First-principles data

compound, system, theory, remark, bulk modulus K (VRH) [GPa], modulus of rigidity (Hill average) [GPa]
"ZrO2:Ge (Pca2₁, Ge on 6.25% of cation sites)", "stress-free, Zr30Ge2O64 SQS supercell, one configuration", DFT-LDA, not checked against measurements, 211, 98